According to HSE06-D3(BJ)//r2SCAN+rVV10, the reaction O-[C3H9Si]* + AlMe3 → O-AlMe2* + [C3H9Si]Me (AlMe3 = trimethylaluminium) at a full inhibitor layer of (dimethylamino)trimethylsilane (bound by SiMe3(NMe2) + H* → SiC3H9* + C2H7N; 2.7 per nm²), less one molecule per cell, on amorphous Al$_2$O$_3$ surface bearing 7.2 OH groups per nm² (1.11 nm² surface unit cell) (remark: not checked against measurements; one patch of a glass that a learned potential made; the slab has a lower form) has a reaction energy (from the separated reactants to the adsorbed products) of -1.14 eV and a reaction energy (from the separated reactants to the separated products) of -0.38 eV.
According to rev-vdW-DF2, the conversion of adsorbed MoO$_2$(CH$_3$)Cl and adsorbed hydrogen into adsorbed MoO$_2$Cl and adsorbed CH$_4$ on Mo(321) (remark: this method puts whole depositions too far uphill) has a reaction energy (each species adsorbed separately) of 0.25 eV.
At the HSE06-D3(BJ)//r2SCAN+rVV10 level, the reaction O-H* + RuCp2 → O-Ru(C5H5)* + CpH (RuCp2 = bis(cyclopentadienyl)ruthenium) on hydroxylated monoclinic ZrO2(-111), with 4.5 bridging OH per nm² (1.33 nm² cell) (remark: not checked against measurements) shows a reaction energy (from the separated reactants to the adsorbed products) of 0.50 eV, a reaction energy (from the separated reactants to the separated products) of 2.08 eV, a reaction energy (from the separated reactants to the separated products, with the surface annealed) of 0.77 eV and a desorption energy of the gaseous product of 1.58 eV.
According to HSE06-D3(BJ)//r2SCAN+rVV10, the reaction O-H* + BCl3 → O-BCl2* + HCl (first ligand exchange) on amorphous InGaZnO4 with 6.9 OH per nm² (1.16 nm² cell) (remark: not checked against measurements; one patch of a glass that a learned potential made; other bonds change too) has a reaction energy (from the separated reactants to the separated products) of -1.07 eV.
At the RPBE//rev-vdW-DF2 level, the reaction Co(EtCp)2* + O* → Co(cyclo[C(CHCH3)CHCHCHCH])(EtCp)* + OH* on Co(0001) (remark: this method puts whole depositions too far uphill) shows a reaction energy (each species adsorbed separately) of 1.25 eV.
At the optB88-vdW//r2SCAN+rVV10 level, the reaction Ru(C6H6)(chd) → Ru(C6H6)* + chd (Ru(C6H6)(chd) = (benzene)(1,3-cyclohexadiene)ruthenium) on Cu$_2$O(100) model of the Cu native oxide, with 5.6 bridging OH sites per nm² (1.43 nm² surface unit cell) (remark: not checked against measurements) shows a reaction energy (from the separated reactants to the separated products) of 1.50 eV.
According to RPBE//rev-vdW-DF2, the reaction Ni(tmeda)Cl2* + SiCl3* → Ni(tmeda)Cl* + SiCl4* on Si-terminated NiSi2(111) (tmeda: tetramethylethylenediamine) (remark: this method puts whole depositions too far uphill) has a reaction energy (each species adsorbed separately) of -0.61 eV.
According to r2SCAN+rVV10//rev-vdW-DF2, the reaction Ru(cymene)(chd)* + O* → Ru(cyclo[C(C(CH3)2)CHCHC(CH3)CHCH])(chd)* + OH* on Ru(0001) (chd: 1,3-cyclohexadiene, cymene: p-cymene) (remark: this method puts whole depositions too far uphill; a bond is so stretched that an adsorbate may be little more than its pieces) has a reaction energy (each species adsorbed separately) of -1.66 eV.
At the ωB97M-V//r2SCAN+rVV10 level, the reaction O-H* + HfCp2Me2 → O-Hf(C5H5)Me2* + CpH (HfCp2Me2 = bis(cyclopentadienyl)dimethylhafnium) on amorphous SiO2 with 4.1 OH per nm² (1.45 nm² cell) (remark: not checked against measurements; one patch of a glass that a learned potential made; the slab has a lower form) shows a reaction energy (from the separated reactants to the adsorbed products) of -0.98 eV, a reaction energy (from the separated reactants to the separated products) of -0.51 eV and a desorption energy of the gaseous product of 0.48 eV.
According to RPBE//rev-vdW-DF2, the reaction CHNH2* → CHNH* + H* on Ni(111) (remark: not checked against measurements) has a reaction energy (each species adsorbed separately) of -0.24 eV.
According to RPBE//rev-vdW-DF2, the reaction Ir(EtCp)(chd)* → Ir(cyclo[CH2CHCHCHCHCH])(EtCp)* + H* on Ir(211) (chd: 1,3-cyclohexadiene) (remark: this method puts whole depositions too far uphill) has a reaction energy (each species adsorbed separately) of -1.23 eV.
At the rev-vdW-DF2 level, conversion of the ring species cyclo[CH(O)CH$_2$CHCHCHCH]* to cyclo[CH(O)CHCHCHCHCH]* with release of H* onto Rh(111) (remark: not checked against measurements) shows a reaction energy (each species adsorbed separately) of -0.52 eV.
According to RPBE//rev-vdW-DF2, *SiCl$_3$I → *SiCl$_2$I + *Cl on t-MoSi$_2$(112) (tetragonal phase, Si-terminated) (remark: not checked against measurements) has a reaction energy (each species adsorbed separately) of -1.40 eV.
According to r2SCAN+rVV10//rev-vdW-DF2, loss of one H atom from adsorbed CH$_2$CNH to the surface, forming CH$_2$CN* and H*, on Si-terminated TaSi$_2$(10$\bar{1}$2) (remark: not checked against measurements) has a reaction energy (each species adsorbed separately) of 0.22 eV.
At the rev-vdW-DF2//r2SCAN+rVV10 level, the reaction Si2H6(g) → Si2H5* + H* (dissociative adsorption) at the two atoms of one dimer (bare Si and bare Si) on clean Si(001)-2×1, with one Sb atom just under the site (2.36 nm² cell) (remark: not checked against measurements) shows a reaction energy (from the separated reactants to the product) of -2.08 eV and a reaction energy (from the separated reactants to the product, at the best site found) of -2.33 eV.
At the optB88-vdW//rev-vdW-DF2 level, loss of one H atom from adsorbed SiH$_3$I to the surface, forming SiH$_2$I* and H*, on Si-terminated Mo$_3$Si(110) (remark: not checked against measurements) shows a reaction energy (each species adsorbed separately) of 0.22 eV.